DFT results

Q: What does DFT (LDA) give for Zr2CN (Pnnm)?
A: The atomic volume is 12.0 A^3/atom.

Task: estimate the WC result for γ-TiAl (P4/mmm) (at the lattice parameters of TiGa).
Answer: elastic constant C13 116.5 GPa, elastic constant C33 179.8 GPa, elastic constant C44 136.2 GPa, Poisson's ratio (Voigt–Reuss–Hill average) 0.272, longitudinal sound speed in the polycrystalline material 7.661 km s⁻¹ and polycrystalline shear wave velocity 4.291 km s⁻¹
In the lab, unstrained TiAl (γ, P4/mmm) shows a Poisson's ratio of 0.238.

Task: estimate the DFT-PBE result for Fe3Co2Ni (P4/mmm) ((001)-plane biaxial strain: -3%).
Answer: calculated energy gap 0.00 eV

Task: estimate the DFT-PBEsol result for a nanosheet of GeAsSe (+2% equibiaxial in-plane strain).
Answer: VBM depth below vacuum 5.70 eV

Task: estimate the PBE+D3(BJ) result for Sc3B5Sb8 (P3m1) (at the lattice parameters of Al3B5Sb8).
Answer: calculated energy gap 0.00 eV

Task: estimate the RPBE result for ZnGaAl (R-3m).
Answer: calculated energy gap 0.00 eV

Q: What does DFT-PBEsol give for spinel Co3O4 (under biaxial strain of +2.4% in the (111) plane, other dimensions fixed) (remark: doubtful)?
A: The strain energy per atom is 15.76 meV atom⁻¹.

Q: What does DFT-PBE give for Sr2Zr2P3Cl3 (Amm2) (remark: doubtful)?
A: The density of states within about 0.2 eV of the Fermi energy is 0.102 states/eV per atom.